First-principles data

orthorhombic SrMgF4 (space group Pmn2_1, no. 31) by LDA → mean electron effective mass 0.50 m_e
Mg2Zn3S4Se (space group R3m), +1.5% biaxial strain in the (0001) plane by PBEsol → mean electron effective mass 0.17 m_e
tetragonal Hf2ZrSiO8 (space group I-4m2, no. 119), biaxially strained by +1.5% in the (001) plane, cell otherwise fixed by vdW-DF-cx → mean electron effective mass 0.59 m_e
monoclinic SnGe2SiO8 (space group C2/m, no. 12) by r2SCAN+rVV10 → mean electron effective mass 0.28 m_e
orthorhombic TiSi2O6 (space group C222, no. 21), (001) biaxial strain, ε = -0.75% by PBEsol (remark: doubtful) → mean electron effective mass 3.20 m_e
monoclinic Y2TaAsO8 (space group Cm, no. 8), (100) biaxial strain, ε = -1% by r2SCAN → mean electron effective mass 1.49 m_e
orthorhombic WMo3Se2Te6 (space group Imm2, no. 44), +2.25% [001]/[100] shear strain by r2SCAN+rVV10 → mean electron effective mass 0.78 m_e
rhombohedral Sc2InGaSe6 (space group R3, no. 146) by PBEsol (remark: doubtful: the gap is so narrow that the bands may be inverted) → mean electron effective mass 0.43 m_e
hexagonal AlB5N6 (space group P-62m, no. 189), pressure: 1 GPa by PBE+D3(BJ) → mean electron effective mass 0.93 m_e
monoclinic Na6BiSbO8 (space group P2, no. 3), (100) biaxial strain, ε = -3% by PBEsol → mean electron effective mass 0.43 m_e
CdInAlO4 (space group Imma) by LDA → mean electron effective mass 0.20 m_e
tetragonal ScGaAlN3 (space group I4mm, no. 107), (001) biaxial strain, ε = -2% by revPBE (remark: doubtful) → mean electron effective mass 0.25 m_e